Calculated properties

| Compound | Space group | Method | Result |
|---|---|---|---|
| Ca3Cu2Sn3 | #63 | DFT (r2SCAN) | Ca 3d contribution to N(EF) in states per eV per Ca atom 0.27; Cu 3d contribution to N(EF) in states per eV per Cu atom 0.11; Sn 5s contribution to N(EF) in states per eV per Sn atom 0.021; Sn 5p contribution to N(EF) in states per eV per Sn atom 0.50 |
| Sr2YFe2GaO7 | #9 | r2SCAN+U shifted to the HSE06 gap | computed energy difference ΔE (absorption onset minus band gap) 0.95 eV; threshold energy for direct absorption of 10 per micrometer 4.59 eV; absorption coefficient at 589 nm from direct transitions 0.00 per μm; theoretical maximum power conversion efficiency of a 0.5 μm thick solar cell from direct absorption 5.9 % |